In4P3Sb [R3m], (11-20) surface, 6.4 Å film; DFT-PBEsol; surface energy γ 0.59 J m-2
CaH<sub>2</sub>PbO<sub>2</sub>Br<sub>2</sub> (010) [Cm], 9.7 Å thick layer; DFT-PBEsol (remark: doubtful: the cell isn't fully relaxed); surface energy γ 0.44 J m-2
Pd2Ni [Immm], (001) surface, 12.2 Å film; DFT-r2SCAN; surface energy γ 1.78 J m-2
ScAu<sub>5</sub> (10-10) [P-62m], 17.3 Å thick layer; PET-OMAD-S (machine-learned potential); surface energy γ 1.20 J m-2
MgScRhPd (110) [F-43m], 6.7 Å thick layer; PET-MAD-S 1.6 (machine-learned potential); surface energy γ 1.55 J m-2
TiPt2Zn2 [C2/m], (110) surface, 9.8 Å film; mBEEF (remark: doubtful: it includes the strain energy of another functional's geometry); surface energy γ 2.02 J m-2
Ba5Se4Te [Immm], (100) surface, 4.7 Å film; DFT-r2SCAN; surface energy γ 0.50 J m-2
Bi<sub>2</sub>O<sub>2</sub>Se (100) [C2/c], 12.4 Å thick layer; SevenNet-l3i5+D3(BJ) (machine-learned potential); surface energy γ 0.49 J m-2
Ti<sub>4</sub>TaN<sub>4</sub> (100) [I4/m], 6.6 Å thick layer; r²SCAN+D3(BJ)-ATM+SOC (remark: doubtful: it includes the strain energy of another functional's geometry); surface energy γ 2.74 J m-2
Y2CN2O2 [P-3m1], (11-20) surface, 3.7 Å film; DFT-HSE06; surface energy γ 0.87 J m-2
LiAg<sub>3</sub>Ru<sub>2</sub>O<sub>6</sub> (010) [C2/m], 8.9 Å thick layer; PET-OMat-S (machine-learned potential); surface energy γ 0.98 J m-2
CaRhSn2 [Cmcm], (001) surface, 3.7 Å film; DFT-HSE06 (remark: doubtful: it includes the strain energy of another functional's geometry); surface energy γ 1.14 J m-2